DFT results

| crystal | case | theory | remark | result |
|---|---|---|---|---|
| amorphous SiO2 with 2.1 OSiMe3 and 2.1 OH per nm² | F atom (in F5Mo; bonded to Mo; one of 5 alike) of reacted MoF6 (split into CH3F5Mo (with CH3 from the slab, with no bond to the surface) and F (on Si)), surface coverage 0.69 nm⁻² | PBEsol ΔSCF on r2SCAN+rVV10 geometries | its lab check passed, but had no case like this; one small patch, and a learned potential made the glass; the surface is metastable, as it has a lower form; other products may be lower; less sure, as electrons probably drifted into a level that the hole pulls down | fluorine 1s ionisation energy referred to the adsorbate-free surface's vacuum level after calibration against a single measured line 690.63 eV |
| Ni substituting for one Si atom at a depth of 0.6 Å in Si-terminated C54 TiSi$_{2}$(111) | c > b > a cell setting, Ni does not stay on the site when relaxed | RPBE on rescaled rev-vdW-DF2 geometries | the same calculation in rev-vdW-DF2 missed its lab check on pure metals; the clean surface is partly reconstructed | substitution energy relative to bulk Si and ferromagnetic bulk Ni 0.29 eV; ΔE$_{seg}$ (this site minus the equivalent site at 4.4 Å depth) -0.31 eV |